First-principles data

Compound	Symmetry	Functional	Remark	Result
Yb<sub>2</sub>CuGe<sub>4</sub>O<sub>12</sub>	P-1	HSE06	-	calculated least direct gap 4.59 eV
CsTiPS5	P-1	HSE06	-	calculated least direct gap 2.26 eV; calculated band gap with spin-orbit coupling 2.11 eV
LiNdP4N8	Pnma	HSE06	4f levels left out	calculated least direct gap 4.92 eV
BaZrSi<sub>2</sub>O<sub>7</sub>	P2<sub>1</sub>/c	HSE06	-	calculated least direct gap 6.67 eV; calculated band gap with spin-orbit coupling 6.65 eV
Na<sub>2</sub>Ni(AsO<sub>4</sub>)(CO<sub>3</sub>)	P2<sub>1</sub>/m	HSE06	-	calculated least direct gap 1.77 eV
SrEuH2Br2	P4mm	HSE06	-	calculated least direct gap 2.87 eV
ZnCoP2O7	C2	HSE06	-	calculated least direct gap 4.99 eV
Gd<sub>4</sub>CoCl<sub>5</sub>	C2/m	HSE06	-	calculated least direct gap 0.59 eV
barium trimolybdate (BaMo<sub>3</sub>O<sub>10</sub>)	P2<sub>1</sub>/c	HSE06	-	calculated least direct gap 3.81 eV; calculated band gap with spin-orbit coupling 3.76 eV
Cs<sub>2</sub>GdTmS<sub>4</sub>	P-3m1	HSE06	4f levels left out	calculated least direct gap 3.07 eV
FeCr(PO4)2	R3	HSE06	-	calculated least direct gap 3.60 eV
Mn<sub>3</sub>FeO<sub>8</sub>	R-3m	HSE06	-	calculated least direct gap 3.08 eV
LiBaNpTe<sub>3</sub>	Cmcm	HSE06	-	calculated least direct gap 1.40 eV
W<sub>2</sub>MoTe<sub>4</sub>Se<sub>2</sub>	P3m1	HSE06	-	calculated least direct gap 0.41 eV; calculated band gap with spin-orbit coupling 0.12 eV; calculated least direct gap with spin-orbit coupling 0.12 eV
ZnV<sub>2</sub>O<sub>4</sub>	Cm	HSE06	-	calculated least direct gap 2.91 eV
CuBSeS	Cc	HSE06	-	calculated least direct gap 2.37 eV; calculated band gap with spin-orbit coupling 2.36 eV